DFT results

ωB97M-V/SMD//B3LYP-D4 predicts that Si–Si bond rupture in aqueous medium with F⁻ as the etching species (silicon represented by the cluster SiHF2–SiH3) (3 extra explicit H2O, [etchant] = 1 M, associative alternative to the lowest pathway found) (remark: this method missed its lab check) has an effective activation Gibbs energy at 25 °C (maximum rise above the lowest preceding minimum, reactants included) of 75.6 kJ mol⁻¹.
ωB97M-V/C-PCM//B3LYP-D4 gives aqueous Si-N scission with the HF/H3O⁺ pair as the etchant (Si(NH2)3-N(CH3)SiH3 cluster for SiCN) (3 extra explicit H2O, [preassociated etchant] = 1 M, associative mechanism) (remark: this method missed its lab check; probably overstates the barrier, as another protonated group would leave first; a lower path may exist; ωB97M-V's Si-N barriers are far below those from measured etch rates) an effective activation Gibbs energy at 25 °C (maximum rise above the lowest preceding minimum, reactants included) of 47.1 kJ mol⁻¹ and a common logarithm of the transition-state theory (TST) rate per bond per second with 1 molar pre-associated etchant at 25 °C of 4.5.
r²SCAN-D4/SMD//B3LYP-D4 predicts that the NH3-assisted H2O2 oxidation of the Si-Si bond of the Si model cluster SiH(SiH3)2-SiH3 in aqueous solution (stepwise oxidation by 1 molar preassociated etchant with 3 added explicit waters) (remark: this method missed its lab check) has an effective activation Gibbs energy at 25 °C (maximum rise above the lowest preceding minimum, reactants included) of 51.4 kJ mol⁻¹ and a common logarithm of the transition-state theory (TST) rate per bond per second with 1 molar pre-associated etchant at 25 °C of 3.8.
ωB97M-V/SMD//B3LYP-D4 predicts that hydrolytic Si–O cleavage facilitated by aqueous H2PO4⁻ in a Si(OSiH3)F2-OSiH3 cluster representing SiO2 (associative pathway, 3 additional explicit waters, etchant concentration 1 mol/L) (remark: this method missed its lab check) has an effective activation Gibbs energy at 25 °C (maximum rise above the lowest preceding minimum, reactants included) of 40.9 kJ mol⁻¹, a decadic logarithm of the Eyring–Polanyi rate per bond in s⁻¹ at 25 °C with etchant at 1 mol dm⁻³ of 5.6 and a common logarithm of the per-bond second-order rate constant k2 in L mol⁻¹ s⁻¹ (Eyring theory, 25 °C, infinite dilution) of 5.6.
LC-ωPBE-D3(BJ)/SMD//B3LYP-D4 predicts that the NH3-assisted hydrolysis of the Si–Si bond in the silicon cluster model Si(SiH3)F2-SiH3 in aqueous solution (associative pathway, 3 additional explicit waters, etchant concentration 1 mol/L) (remark: this method missed its lab check) has an effective activation Gibbs energy at 25 °C (maximum rise above the lowest preceding minimum, reactants included) of 61.7 kJ mol⁻¹ and a decadic logarithm of the Eyring–Polanyi rate per bond in s⁻¹ at 25 °C with etchant at 1 mol dm⁻³ of 2.0.
ωB97M-V/SMD//B3LYP-D4 gives the aqueous cleavage of the Si-H bond of SiH(SiH3)2-H (a cluster model of silicon) by HF with acetic acid (3 extra explicit H2O, [preassociated etchant] = 1 M, associative mechanism) (remark: this method missed its lab check) an effective activation Gibbs energy at 25 °C (maximum rise above the lowest preceding minimum, reactants included) of 84.0 kJ mol⁻¹ and a common logarithm of the transition-state theory (TST) rate per bond per second with 1 molar pre-associated etchant at 25 °C of -1.9.
LC-ωPBE-D3(BJ)/SMD//B3LYP-D4 predicts that the aqueous reaction Ga(OH)2(H2O)-OSi(OH)3 + F⁻ (Ga–O cleavage, Ga silicate cluster model) (3 extra explicit H2O, [etchant] = 1 M, incoming ligand coordinates to the metal first) (remark: this method missed its lab check; the metal has fewer neighbors than in many solids, so may react far more easily than its film; the metal may hold too few waters; ωB97M-V's barriers on metals are below measured ones; forms with a further bridge, which can be much lower, were left out) has an effective activation Gibbs energy at 25 °C (maximum rise above the lowest preceding minimum, reactants included) of 55.8 kJ mol⁻¹ and a decadic logarithm of the Eyring–Polanyi rate per bond in s⁻¹ at 25 °C with etchant at 1 mol dm⁻³ of 3.0.
r²SCAN-D4/SMD//B3LYP-D4 gives Si–Si bond oxidation in Si(OH)3-SiH3 (Si cluster model) by aqueous HO2⁻ (1 further explicit water, etchant at 1 mol/L, multistep oxidation) (remark: this method missed its lab check; with so few waters the separated reactants lie too high, so the etchant seems too reactive) an effective activation Gibbs energy at 25 °C (maximum rise above the lowest preceding minimum, reactants included) of 23.4 kJ mol⁻¹ and a decadic logarithm of the Eyring–Polanyi rate per bond in s⁻¹ at 25 °C with etchant at 1 mol dm⁻³ of 8.7.
PBE0-D3(BJ)/SMD//B3LYP-D4 gives aqueous Si-N acid hydrolysis of Si(NH2)2F-NHSiH3 (SiN cluster model) with H3O⁺ (no further explicit waters, etchant at 1 mol/L, an alternative to the lowest path found, associative path) (remark: this method missed its lab check; with so few waters the separated reactants lie too high, so the etchant seems too reactive; ωB97M-V's Si-N barriers are far below those from measured etch rates) an effective activation Gibbs energy at 25 °C (maximum rise above the lowest preceding minimum, reactants included) of 132.8 kJ mol⁻¹.
ωB97M-V/C-PCM//B3LYP-D4 gives the aqueous oxidation of the Si-Si bond of SiH(SiH3)2-SiH3 (a cluster model of silicon) by H2O2 with H3O⁺ (3 further explicit waters, etchant at 1 mol/L, its parts already together, one-step oxidation) (remark: this method missed its lab check) an effective activation Gibbs energy at 25 °C (maximum rise above the lowest preceding minimum, reactants included) of 141.2 kJ mol⁻¹ and a common logarithm of the transition-state theory (TST) rate per bond per second with 1 molar pre-associated etchant at 25 °C of -12.0.
ωB97M-V/C-PCM//B3LYP-D4 predicts that the aqueous cleavage of the Ge-Si bond of GeHF2-SiH3 (a cluster model of SiGe) by HF (3 further explicit waters, etchant at 1 mol/L, an alternative to the lowest path found, associative path) (remark: this method missed its lab check; ωB97M-V's barriers for Ge and SiGe are far above those from measured etch rates) has an effective activation Gibbs energy at 25 °C (maximum rise above the lowest preceding minimum, reactants included) of 192.1 kJ mol⁻¹.
PBE0-D3(BJ)/SMD//B3LYP-D4 predicts that the cleavage of the Si–Ge bond by HF in water for the SiH2F-GeH3 cluster model of SiGe (associative pathway, 3 additional explicit waters, etchant concentration 1 mol/L) (remark: this method missed its lab check; ωB97M-V's barriers for Ge and SiGe are far above those from measured etch rates) has an effective activation Gibbs energy at 25 °C (maximum rise above the lowest preceding minimum, reactants included) of 71.7 kJ mol⁻¹ and a decadic logarithm of the Eyring–Polanyi rate per bond in s⁻¹ at 25 °C with etchant at 1 mol dm⁻³ of 0.2.
ωB97M-V/C-PCM//B3LYP-D4 gives the aqueous oxidation of the Si-Si bond of SiH(SiH3)2-SiH3 (a cluster model of silicon) by H2O2 with F⁻ (stepwise oxidation by 1 molar preassociated etchant with 3 added explicit waters) (remark: this method missed its lab check) an effective activation Gibbs energy at 25 °C (maximum rise above the lowest preceding minimum, reactants included) of 104.9 kJ mol⁻¹ and a common logarithm of the transition-state theory (TST) rate per bond per second with 1 molar pre-associated etchant at 25 °C of -5.6.
DLPNO-CCSD(T)/CBS//B3LYP-D4 plus ωB97M-V/SMD solvation gives H3PO4-promoted Si–N hydrolysis of the silicon nitride model cluster Si(NH2)3-NH2 in water (3 extra explicit H2O, [etchant] = 1 M, associative alternative to the lowest pathway found) (remark: this method missed its lab check; ωB97M-V's Si-N barriers are far below those from measured etch rates) an effective activation Gibbs energy at 25 °C (maximum rise above the lowest preceding minimum, reactants included) of 44.3 kJ mol⁻¹.
DLPNO-CCSD(T)/CBS//B3LYP-D4 plus ωB97M-V/SMD solvation predicts that the aqueous cleavage of the Si-O bond of Si(OH)2F-OSiH3 (a cluster model of SiO2) by water (helped by HF) (3 further explicit waters, etchant at 1 mol/L, associative path) (remark: this method missed its lab check) has an effective activation Gibbs energy at 25 °C (maximum rise above the lowest preceding minimum, reactants included) of 76.5 kJ mol⁻¹ and a decadic logarithm of the Eyring–Polanyi rate per bond in s⁻¹ at 25 °C with etchant at 1 mol dm⁻³ of -0.6.
ωB97M-V/SMD//B3LYP-D4 predicts that the aqueous cleavage of the Ti-O bond of Ti(OH)3-OTi(OH)3 (a cluster model of TiO2) by HF with H3O⁺ (3 further explicit waters, etchant at 1 mol/L, its parts already together, a path on which the metal first binds the new group) (remark: this method missed its lab check; the metal has fewer neighbors than in many solids, so may react far more easily than its film; the metal may hold too few waters; ωB97M-V's barriers on metals are below measured ones; forms with a further bridge, which can be much lower, were left out) has an effective activation Gibbs energy at 25 °C (maximum rise above the lowest preceding minimum, reactants included) of 52.9 kJ mol⁻¹ and a common logarithm of the transition-state theory (TST) rate per bond per second with 1 molar pre-associated etchant at 25 °C of 3.5.
LC-ωPBE-D3(BJ)/SMD//B3LYP-D4 predicts that Ge-H bond cleavage in Ge(GeH3)2(SiH3)-H (SiGe cluster model) by aqueous HF (reactants plus 3 explicit H2O, etchant conc. 1 M, direct non-adduct route) (remark: this method missed its lab check; ωB97M-V's barriers for Ge and SiGe are far above those from measured etch rates) has an effective activation Gibbs energy at 25 °C (maximum rise above the lowest preceding minimum, reactants included) of 149.3 kJ mol⁻¹ and a decadic logarithm of the Eyring–Polanyi rate per bond in s⁻¹ at 25 °C with etchant at 1 mol dm⁻³ of -13.4.
PBE0-D3(BJ)/SMD//B3LYP-D4 predicts that aqueous Si–O hydrolysis (cluster: SiF3-OSi(OH)2F, model for: SiO2, reagent: H2O, assisting species: H3PO4) (3 extra explicit H2O, [etchant] = 1 M, associative alternative to the lowest pathway found) (remark: this method missed its lab check; rough, as a constrained structure stands in for a saddle) has an effective activation Gibbs energy at 25 °C (maximum rise above the lowest preceding minimum, reactants included) of 41.6 kJ mol⁻¹.
PBE0-D3(BJ)/SMD//B3LYP-D4 gives the reaction in water in which HF, acting with HCl, cleaves the Si–O bond of a Si(OH)2F-OSiH3 cluster used to model SiO2 (3 extra explicit H2O, [preassociated etchant] = 1 M, associative mechanism) (remark: this method missed its lab check) an effective activation Gibbs energy at 25 °C (maximum rise above the lowest preceding minimum, reactants included) of 48.9 kJ mol⁻¹ and a common logarithm of the transition-state theory (TST) rate per bond per second with 1 molar pre-associated etchant at 25 °C of 4.2.
r²SCAN-D4/SMD//B3LYP-D4 predicts that the SiON wet-etch step in which HF and H3O⁺ jointly cleave the Si-N bond of the model cluster Si(OSiH3)2(NH2)-NHSiH3 in water (associative mechanism, not the lowest pathway located, 3 additional explicit waters, preformed etchant complex at 1 mol/L) (remark: this method missed its lab check; ωB97M-V's Si-N barriers are far below those from measured etch rates) has an effective activation Gibbs energy at 25 °C (maximum rise above the lowest preceding minimum, reactants included) of 50.6 kJ mol⁻¹.
PBE0-D3(BJ)/SMD//B3LYP-D4 gives the aqueous cleavage of the Al-Sb bond of Al(OH)2(H2O)-SbH2 (a cluster model of AlSb) by HBr (3 further explicit waters, etchant at 1 mol/L, its parts already together, an alternative to the lowest path found, direct path with no adduct) (remark: this method missed its lab check; the metal has fewer neighbors than in many solids, so may react far more easily than its film; the metal may hold too few waters; ωB97M-V's barriers on metals are below measured ones) an effective activation Gibbs energy at 25 °C (maximum rise above the lowest preceding minimum, reactants included) of 50.0 kJ mol⁻¹.
ωB97M-V/SMD//B3LYP-D4 predicts that the reaction of HCl with the zirconium silicate model compound Zr(OH)3-OSi(OH)3 to break the Zr–O bond under aqueous conditions (extra explicit H2O: 3, etchant: 1 mol/L, preassociated, pathway: metal binds incoming ligand first) (remark: this method missed its lab check; the vibrations don't confirm a saddle; the metal has fewer neighbors than in many solids, so may react far more easily than its film; the metal may hold too few waters; ωB97M-V's barriers on metals are below measured ones; forms with a further bridge, which can be much lower, were left out) has an effective activation Gibbs energy at 25 °C (maximum rise above the lowest preceding minimum, reactants included) of 70.4 kJ mol⁻¹ and a common logarithm of the transition-state theory (TST) rate per bond per second with 1 molar pre-associated etchant at 25 °C of 0.5.
PBE0-D3(BJ)/SMD//B3LYP-D4 predicts that the aqueous cleavage of the Si-O bond of Si(OH)2-O in the ring Si(OH)2O(Si(OH)2O)3 (a cluster model of SiO2) by HF (associative pathway, 3 additional explicit waters, etchant concentration 1 mol/L) (remark: this method missed its lab check) has an effective activation Gibbs energy at 25 °C (maximum rise above the lowest preceding minimum, reactants included) of 55.2 kJ mol⁻¹ and a decadic logarithm of the Eyring–Polanyi rate per bond in s⁻¹ at 25 °C with etchant at 1 mol dm⁻³ of 3.1.
PBE0-D3(BJ)/SMD//B3LYP-D4 predicts that the aqueous cleavage of the Si-Si bond of Si(AsH2)(SiH3)(OH)-SiH3 (a cluster model of silicon with arsenic) by HF2⁻ (associative pathway, 3 additional explicit waters, etchant concentration 1 mol/L) (remark: this method missed its lab check) has an effective activation Gibbs energy at 25 °C (maximum rise above the lowest preceding minimum, reactants included) of 76.9 kJ mol⁻¹ and a decadic logarithm of the Eyring–Polanyi rate per bond in s⁻¹ at 25 °C with etchant at 1 mol dm⁻³ of -0.7.
ωB97M-V/SMD//B3LYP-D4 predicts that H3O⁺-promoted acid hydrolysis of the Si–O bond of the Si(OH)3–OB(OH)2 cluster in water (model of borosilicate glass) (associative pathway, 3 additional explicit waters, etchant concentration 1 mol/L) (remark: this method missed its lab check; probably too high, as the hydronium must stay beside the bond) has an effective activation Gibbs energy at 25 °C (maximum rise above the lowest preceding minimum, reactants included) of 82.6 kJ mol⁻¹, a decadic logarithm of the Eyring–Polanyi rate per bond in s⁻¹ at 25 °C with etchant at 1 mol dm⁻³ of -1.7 and a common logarithm of the per-bond second-order rate constant k2 in L mol⁻¹ s⁻¹ (Eyring theory, 25 °C, infinite dilution) of -1.7.
ωB97M-V/SMD//B3LYP-D4 gives the aqueous cleavage of the Si-O bond of Si(OSiH3)(OH)2-OSiH3 (a cluster model of SiO2) by HF (1 further explicit water, etchant at 1 mol/L, an alternative to the lowest path found, associative path) (remark: this method missed its lab check) an effective activation Gibbs energy at 25 °C (maximum rise above the lowest preceding minimum, reactants included) of 82.0 kJ mol⁻¹.
LC-ωPBE-D3(BJ)/SMD//B3LYP-D4 predicts that aqueous-phase Ge–O bond scission by F⁻ in the Ge(OH)3-OSiH3 model cluster for the oxide of SiGe (associative pathway, 3 additional explicit waters, etchant concentration 1 mol/L) (remark: this method missed its lab check) has an effective activation Gibbs energy at 25 °C (maximum rise above the lowest preceding minimum, reactants included) of 63.3 kJ mol⁻¹ and a decadic logarithm of the Eyring–Polanyi rate per bond in s⁻¹ at 25 °C with etchant at 1 mol dm⁻³ of 1.7.
PBE0-D3(BJ)/SMD//B3LYP-D4 gives the aqueous cleavage of the Ge-N bond of Ge(OH)3-NHGe(OH)3 (a cluster model of the oxidised surface of a nitride of Ge) by F⁻ (3 further explicit waters, etchant at 1 mol/L, associative path) (remark: this method missed its lab check) an effective activation Gibbs energy at 25 °C (maximum rise above the lowest preceding minimum, reactants included) of 45.0 kJ mol⁻¹ and a decadic logarithm of the Eyring–Polanyi rate per bond in s⁻¹ at 25 °C with etchant at 1 mol dm⁻³ of 4.9.
ωB97M-V/SMD//B3LYP-D4 gives Si–N bond cleavage in Si(OSiH3)3-NHSiH3 (silicon oxynitride cluster model) by H2O in aqueous solution (associative reaction in pure water with 3 more waters included explicitly) (remark: this method missed its lab check; ωB97M-V's Si-N barriers are far below those from measured etch rates) an effective activation Gibbs energy at 25 °C (maximum rise above the lowest preceding minimum, reactants included) of 81.1 kJ mol⁻¹ and a log10 of the reaction rate per bond in 1/s from the Eyring equation for pure water at 25 °C of -1.4.
PBE0-D3(BJ)/SMD//B3LYP-D4 predicts that Ge–Ge bond scission by HF2⁻ in water for the germanium model cluster GeH(GeH3)F–GeH3 (associative pathway, 3 additional explicit waters, etchant concentration 1 mol/L) (remark: this method missed its lab check; ωB97M-V's barriers for Ge and SiGe are far above those from measured etch rates) has an effective activation Gibbs energy at 25 °C (maximum rise above the lowest preceding minimum, reactants included) of 141.3 kJ mol⁻¹ and a decadic logarithm of the Eyring–Polanyi rate per bond in s⁻¹ at 25 °C with etchant at 1 mol dm⁻³ of -12.0.
DLPNO-CCSD(T)/CBS//B3LYP-D4 plus ωB97M-V/SMD solvation gives the aqueous cleavage of the Si-O bond of Si(OH)F2-OSiH3 (a cluster model of SiO2) by HF2⁻ (2 further explicit waters, etchant at 1 mol/L, associative path) (remark: this method missed its lab check) an effective activation Gibbs energy at 25 °C (maximum rise above the lowest preceding minimum, reactants included) of 47.3 kJ mol⁻¹ and a decadic logarithm of the Eyring–Polanyi rate per bond in s⁻¹ at 25 °C with etchant at 1 mol dm⁻³ of 4.5.
LC-ωPBE-D3(BJ)/SMD//B3LYP-D4 predicts that the aqueous cleavage of the Si-O bond of Si(C2H5)(OH)2-OSiH3 (a cluster model of a low-k film or a silane's monolayer) by HF with H3O⁺ (3 extra explicit H2O, [preassociated etchant] = 1 M, associative mechanism) (remark: this method missed its lab check) has an effective activation Gibbs energy at 25 °C (maximum rise above the lowest preceding minimum, reactants included) of 67.8 kJ mol⁻¹ and a common logarithm of the transition-state theory (TST) rate per bond per second with 1 molar pre-associated etchant at 25 °C of 0.9.